Q: What does LAK on r2SCAN geometries give for an O atom (bonded to 1 In and 2 Ga; 3.13 Å from the defect) at an O vacancy (charge 0; the missing O was bonded to 3 In and 1 Ga; nearest metals In at 1.5 Å, Ga at 1.8 Å, In at 2.6 Å, In at 2.7 Å and Ga at 3.2 Å) in InGaZnO4 (amorphous, low density, 5.53 g/cm³) (remark: such values missed their lab check; a learned potential made the glass; includes a lasting rearrangement of the glass)?
A: The C_Q(¹⁷O) is 3.87 MHz.

Q: What does PBE0-D3(BJ)//ωB97X-D3(BJ) give for the reaction PHF2(g) → PHF(g) + F(g) (remark: not checked against measurements)?
A: The 0 K bond dissociation energy is 5.02 eV.

Task: estimate the r2SCAN ΔSCF on r2SCAN+rVV10 geometries result for a C atom (in C3H7Cl2Si; bonded to 3 H and C) of the adsorbed product of the step Si-H* + Si(nPr)Cl3 → Si-Si(nPr)Cl2* + HCl on Si(100)-(2×1):H with H–Si–Si–H dimers (coverage = 0.85/nm2) (remark: its lab check passed, but had no case like this; the product may have lower forms).
Answer: C 1s core-electron binding energy (CEBE) from the adsorbate-free substrate's vacuum level on a scale anchored to one measured line 289.33 eV

Q: What does HSE06 on r2SCAN+rVV10 geometries give for hexagonal Al0.75Sc0.25N (layered, basal planes fixed flat) with 18.8% Mg cation-site occupancy and a compensating N-site vacancy fraction of 6.25% (fully relaxed, single Al27Sc12Mg9N45 SQS) (remark: this method missed its lab check)?
A: The calculated band gap (counting any defect levels) is 1.67 eV.

Task: estimate the RPBE on rescaled PBEsol geometries result for the square-microfaceted, densely packed step (type A) on the (111) surface, terminated by N atoms, of TiN (Fm-3m, #225) (stepped (335) surface, terraces 9.5 Å across, non-reconstructed one-layer step, edge termination of second-lowest PBEsol formation energy with chemical potentials halfway between their limits, most undercoordinated atom Ti (3 neighbors), depleted in N by 1.3 atoms per repeat length relative to bulk and terraces) (remark: the same calculation in r2SCAN+rVV10 missed its lab check; a single point with large forces left, so relaxing it would change the energy; the unreconstructed terrace may be unstable against steps).
Answer: step formation energy per period at chemical potentials midway between the elemental limits -642 meV, step energy per unit length at chemical potentials midway between the pure-element limits -212.1 meV/Å, ledge energy per edge period in equilibrium with a pure titanium reservoir -2688 meV and ledge energy per edge period in equilibrium with a pure nitrogen reservoir 1404 meV

Q: What does a collision-limit estimate on CCSD(T)//PBE0-D3(BJ) with Lindemann falloff give for the gas-phase reaction CH3CH(CH3)NCCHNC(CH3)CH3 → CH3C(CH3)NCH + CH3CH(CH3)NC (remark: not checked against measurements)?
A: The log10 of an upper bound on the rate constant in s⁻¹ at 300 °C, in 100 Pa of N2 is 3.3.

Task: estimate the r2SCAN+rVV10 result for the etch step HCl(g) → Cl (on 3 Rh) + H (on 3 Rh) (HCl breaking its H-Cl bond) on bare Rh(111) (0.99 nm² cell) (remark: not checked against measurements; no saddle was found; r2SCAN+rVV10's magnetism here may be an artefact).
Answer: forward activation energy, relative to the initial state (IS) 0.00 eV

Task: estimate the r2SCAN-D4//PBE0-D3(BJ) result for the gas-phase reaction La(NiPr2)3 → LaH(NiPr2)2 + iPrN=CMe2 (remark: not checked against measurements).
Answer: heat of reaction at 298 K (ΔH, negative if exothermic) 180.3 kJ mol⁻¹

Q: What does hybrid DFT (HSE06) give for Sb migration by the interstitial mechanism in 4H-SiC (P63mc) (path: the lowest for long-range travel within one plane, charge +3) (remark: not checked against measurements)?
A: The diffusion barrier is 4.06 eV.

Task: estimate the ωB97X-D3(BJ) result for gaseous RuF5⁺ (triplet, cation of: ruthenium pentafluoride).
Answer: ZPVE 0.352 eV, harmonic wavenumber of the lowest-frequency vibration 161 cm⁻¹ and maximum harmonic vibrational wavenumber 848 cm⁻¹

Task: estimate the HSE06+rVV10 on r2SCAN+rVV10 geometries result for lone indium atom on a free-standing one-layer h-BN membrane with a 21.8° pentagon/heptagon tilt grain boundary of the B-B bonded type (remark: not checked against measurements).
Answer: out-of-plane diffusion barrier across the sheet from the top side, from the landing site 7.02 eV and through-sheet diffusion barrier from below, starting at the landing site 6.92 eV

Task: estimate the ωB97M-V//ωB97X-D3(BJ) result for gaseous MnCp(OH) (name: (cyclopentadienyl)(hydroxo)manganese) (remark: not checked against measurements; spin-contaminated).
Answer: vertical ionization energy 8.01 eV